Calculated properties

Formula & Space group & Theory & Remark & Alloy formation enthalpy from the I$\bar{4}$2m parent compounds AgZn$_{2}$BO$_{4}$ and AgZn$_{2}$GaO$_{4}$ [meV per atom] \\
\hline
Ag$_{3}$Zn$_{6}$GaB$_{2}$O$_{12}$ & I222, No. 23 & GAM & doubtful: it includes the strain energy of another functional's geometry & 12.02 \\
Ag$_{3}$Zn$_{6}$Ga$_{2}$BO$_{12}$ & I222, No. 23 & LDA & doubtful: it includes the strain energy of another functional's geometry & 6.766 \\